monoclinic HfO2 (space group P21/c), Tc on Hf's site, charge -1, spin 1, about C1 symmetry, nucleus: O with 3 Hf at 2.12 to 2.23 Å and 1 Tc at 2.23 Å, 2.23 Å from the atom with the most spin | r²SCAN on HSE06 geometries (remark: in a test radical the isotropic part was over 25% off the all-electron value) | ¹⁷O isotropic hyperfine coupling constant: -7.95 MHz | axial component of the ¹⁷O hyperfine tensor, (A∥ − A_iso)/2: -2.07 MHz